Compound	Symmetry	Case	Method	Atomic volume [Å³/atom]
LaBiAl2O6	R32	-	MACE-MPA-0 (machine-learned potential)	11.2
Li2FeS3	C2/m	-	PBEsol	14.8
Li4Sr	P63/mmc	uniaxial strain ε = +2.4% along [0001]	PBE	27.7
Hg2Zn2S3Se	Pm	-	Stillinger-Weber (force field)	23.1
CeHf3Si4	Pm	uniaxial strain ε = -0.5% along [100]	r²SCAN	18.3
NaBiZr2O6	R3	(10-10) plane strained biaxially by +2%	MACE-MPA-0+D3(BJ) (machine-learned potential)	14.2
Sc2InGaSe6	R3	(0001) plane strained biaxially by -1%	SevenNet-0 (machine-learned potential)	24.3
TaHfN	P31m	-	PBEsol	13.9